1. W2RuAg [Cmmm]: r²SCAN V/N 15.3 Å³/atom